First-principles data

With rev-vdW-DF2, we obtain for Bi₂OSe₂ in P4/nmm a calculated density of 8.08 g/cm³ and a ΔE vs. competing phases of 36 meV atom⁻¹.
Calculations on LiSrYS₃ in C2/m with r2SCAN yield a calculated density of 3.43 g/cm³, a ΔE vs. competing phases of 1 meV atom⁻¹ and an E_coh per atom of 4.96 eV atom⁻¹.
Experimentally, CeS (Fm-3m) has a density of 5.88 g/cm³ (cubic, 298 K) and a cohesive energy of 288.83 kcal/mol, or 6.2624 eV per atom. Calculations on B1 CeS with r2SCAN yield a calculated density of 5.84 g/cm³, a ΔE vs. competing phases of -193 meV atom⁻¹, an E_coh per atom of 5.81 eV atom⁻¹ and a N(EF) of 0.85 per eV per atom.
With r2SCAN, we obtain for CuZnGa₄ in Pmma a calculated density of 7.00 g/cm³, a ΔE vs. competing phases of 55 meV atom⁻¹, an E_coh per atom of 2.78 eV atom⁻¹ and a N(EF) of 0.28 per eV per atom.
Calculations on Li₄Ba₃As₄ in Immm with r2SCAN+rVV10 yield a calculated density of 4.66 g/cm³, a ΔE vs. competing phases of -7 meV atom⁻¹ and an E_coh per atom of 3.44 eV atom⁻¹.
Calculations on V₆AlSn in Pm3̄ (ISPIN = 1) with r2SCAN yield a calculated density of 6.52 g/cm³, an E_coh per atom of 4.48 eV atom⁻¹ and a N(EF) of 1.991 per eV per atom.
With r2SCAN, we obtain for ScHfGaGe3 in Amm2 a calculated density of 7.89 g/cm³, a ΔE vs. competing phases of 25 meV atom⁻¹, an E_coh per atom of 4.68 eV atom⁻¹ and a N(EF) of 0.37 per eV per atom.
With r2SCAN, we obtain for Ca₂Ti₃O₈ in C2/m a calculated density of 3.66 g/cm³, a ΔE vs. competing phases of 9 meV atom⁻¹ and an E_coh per atom of 6.56 eV atom⁻¹.
With r2SCAN, we obtain for Ti₃Pb in P6₃/mmc a calculated density of 7.66 g/cm³, a ΔE vs. competing phases of -8 meV atom⁻¹, an E_coh per atom of 4.36 eV atom⁻¹ and a N(EF) of 0.74 per eV per atom.
With r2SCAN, we obtain for SmRhSn in P-62m a calculated density of 9.50 g/cm³, a ΔE vs. competing phases of -76 meV atom⁻¹ and a N(EF) of 0.80 per eV per atom.
With r2SCAN+rVV10, we obtain for Li₄(OH)₃Cl in P2₁/m a calculated density of 1.61 g/cm³, a ΔE vs. competing phases of -2 meV atom⁻¹ and an E_coh per atom of 3.88 eV atom⁻¹.
Calculations on Sr₈Sc₄Ga₄O₁₉ in Cm with r2SCAN yield a calculated density of 4.81 g/cm³ and an E_coh per atom of 5.76 eV atom⁻¹.
Calculations on Mg₂Ag₆In in P4₂/mnm with PBEsol yield a calculated density of 8.54 g/cm³, a ΔE vs. competing phases of 8 meV atom⁻¹ and a N(EF) of 0.29 per eV per atom.
With r2SCAN, we obtain for La2Ni4GeP3 in P4mm a calculated density of 7.07 g/cm³, a ΔE vs. competing phases of 35 meV atom⁻¹, an E_coh per atom of 5.02 eV atom⁻¹ and a N(EF) of 0.46 per eV per atom.
With r2SCAN, we obtain for ScSbO₃ in R3m a calculated density of 4.82 g/cm³, a ΔE vs. competing phases of 67 meV atom⁻¹ and an E_coh per atom of 5.58 eV atom⁻¹.
Calculations on BaCu₂O₂ in I4₁/amd with r2SCAN+rVV10 yield a calculated density of 6.08 g/cm³, a ΔE vs. competing phases of 7 meV atom⁻¹ and an E_coh per atom of 4.76 eV atom⁻¹.